compound & space group & case & functional & remark & result \\
\hline
rhombohedral S1 Sn1 Te1 & No. 166 & on the lattice of TiSTe & rVV10 & - & lowest zone-center optical phonon frequency (negative if imaginary) 39.52 cm^-1 \\
rhombohedral Be1 Mg2 Te5 Zn2 & No. 160 & +1.2% uniaxial strain along [1-100] & PBEsol & - & lowest zone-center optical phonon frequency (negative if imaginary) 24.61 cm^-1; average electronic part of the relative permittivity 7.292; static refractive index n(0) averaged over directions 2.700 \\
cubic Ga1 Nb1 Pt1 & No. 216 & - & HSE06 & - & computed direct gap E_g,dir 1.093 eV; direction-averaged hole mass m_h (harmonic mean) 0.244 mₑ \\
orthorhombic H2 K1 Pd1 Rb1 & No. 63 & - & PBEsol & - & isotropic aggregate V_P 2.877 km/s; shear sound speed (polycrystalline) 1.602 km/s; Debye temperature (elastic) 191.0 K \\
tetragonal ordered MgSn0.5Ge0.5P2 & No. 82 & - & PBEsol & - & atomic volume 23 Å³/atom \\
tetragonal Be1 S1 Te4 Zn4 & No. 82 & - & MACE-MPA-0 (machine-learned potential) & - & Voigt–Reuss–Hill shear modulus 24.75 GPa; polycrystalline Young's modulus (Hill) 63.96 GPa; second-order elastic constant C11 77.35 GPa; second-order elastic constant C12 34.10 GPa; second-order elastic constant C13 41.25 GPa; second-order elastic constant C33 74.45 GPa \\
tetragonal Hg1 Na2 Se2 & No. 139 & +1.6% biaxial strain in the (001) plane, other dimensions held & GW (G₀W₀@r2SCAN) & - & computed direct gap E_g,dir 3.216 eV \\
orthorhombic Cd1 Mg1 Te3 Zn1 & No. 44 & - & r²SCAN & - & atomic volume 32 Å³/atom \\
tetragonal Au1 Cu2 P1 Se4 & No. 121 & - & PBEsol+D4 & - & atomic volume 21 Å³/atom \\
triclinic Cu1 Hg2 In1 S3 Te1 & No. 1 & - & r²SCAN & without LO-TO splitting & maximum zone-center phonon frequency (no LO-TO splitting) 299 cm^-1 \\
NiSn2 & Pnnm & - & HISS+SOC & doubtful: it relaxed to a cell whose proportions differ from the given one's by over 8% & atomic volume 20 Å³/atom \\
monoclinic Ga1 In2 Pb3 Sr2 Zn2 & No. 5 & - & N12 & - & E_form -0.1 eV atom⁻¹ \\
trigonal Ba1 Mo1 O6 P1 & No. 149 & - & r²SCAN & not the ground state & density 4.860 g cm⁻³; nearest-neighbor distance averaged over all atoms 1.856 angstrom; unit-cell parameter a 5.005 angstrom; lattice parameter c 5.673 angstrom; avg. NN distance at the P site (6 neighbors) 1.720 angstrom \\
orthorhombic Bi1 La2 Sb2 & No. 71 & - & HSE06 & - & E_form -1.1 eV atom⁻¹ \\
orthorhombic ordered Zr0.5Ti0.5CoSi & No. 74 & - & HSE06 & - & isotropic aggregate V_P 7.175 km/s; shear sound speed (polycrystalline) 4.078 km/s; Debye temperature (elastic) 561.3 K \\
rhombohedral N2 Zr3 & No. 166 & - & HSE06 & - & density of electronic states g(E) within roughly 0.2 eV on either side of the Fermi level 0.295 states/eV per atom \\